| formula | system | theory | remark | quadrupole coupling C_Q of ¹⁷O [MHz] |
|---|---|---|---|---|
| amorphous InGaZnO4 (cooled at 270 K/ps) | O atom (bonded to 3 In and 1 Zn; 2.96 Å from the defect) at an O vacancy holding two H (charge +2; as one H on metal and a hydroxyl; the missing O was bonded to 2 In and 1 Ga; nearest metals Ga at 1.8 Å, In at 2.4 Å, Zn at 2.9 Å, In at 3.0 Å and In at 3.7 Å) | HSE06 on r2SCAN geometries | such values missed their lab check; a learned potential made the glass | 2.38 |